[PBEsol] BeZnCd2S4 (P-42m, #111): directional harmonic mean hole mass ⟨1/m_h*⟩⁻¹ = 0.425 mₑ, isotropic shear modulus μ (Hill approximation) = 28.10 GPa, aggregate Young's modulus Y (VRH) = 74.69 GPa, highest phonon frequency at q = 0 for the cell used in the calculation = 479.3 cm⁻¹, Poisson's ratio ν_H in the Hill approximation = 0.329, longitudinal sound velocity v_l (polycrystalline) = 5.019 km/s